monoclinic AlGa₃As₄ (Pm, monoclinic) / GFN1-xTB (tight binding) / atomic volume: 23.4 Å3/atom
MgZn4S5 (Imm2), (100) surface, 7.6 Å film / LDA (remark: doubtful: it includes the strain energy of another functional's geometry) / surface energy: 0.71 J/m^2